{"compound": "Nb3CrC3", "space_group": "R3m", "method": "DFT-PBEsol", "D(E) averaged from about 0.2 eV below to about 0.2 eV above E_F [states/eV per atom]": 0.299}
{"compound": "SrAgAs", "space_group": "P-6m2", "method": "DFT (r2SCAN)", "D(E) averaged from about 0.2 eV below to about 0.2 eV above E_F [states/eV per atom]": 0.117, "isotropic shear modulus μ (Hill approximation) [GPa]": 30.26, "E_VRH [GPa]": 76.68, "elastic modulus C11 [GPa]": 124.8, "elastic modulus C12 [GPa]": 52.56, "elastic modulus C13 [GPa]": 17.51}